Computed values

YLi2RbCl6 (space group R-3) by r2SCAN+rVV10 (remark: doubtful) → hole mass (harmonic mean over directions) 1.510 m_e
SnPbSSe (space group Cm) by DFT-r2SCAN → hole mass (harmonic mean over directions) 0.125 m_e
RbGeH3 (space group P21/m) by DFT-PBEsol → hole mass (harmonic mean over directions) 1.177 m_e, shear modulus (Hill average) 7.07 GPa, Young's modulus (Hill average) 17.80 GPa, highest zone-centre vibration of the computed cell 1725 cm⁻¹, Poisson's ratio (Hill average) 0.259, longitudinal speed of sound in a polycrystal 2.693 km/s
YLi3As2 (space group P-3m1) by r2SCAN+SOC → hole mass (harmonic mean over directions) 0.274 m_e
InAlGa6As7Sb (space group Cm) by DFT-PBEsol (remark: doubtful: the gap is so narrow that the bands may be inverted) → hole mass (harmonic mean over directions) 0.064 m_e
W2S3Te (space group C2/m), sheet, 1 layer by GLLB-SC (remark: doubtful) → hole mass (harmonic mean over directions) 0.479 m_e
Lu3ScH4O4Se4 (space group Cm) by mBJ (remark: doubtful) → hole mass (harmonic mean over directions) 0.853 m_e
Ag2HgGeS4 (space group I-4) by DFT-r2SCAN (remark: doubtful) → hole mass (harmonic mean over directions) 0.845 m_e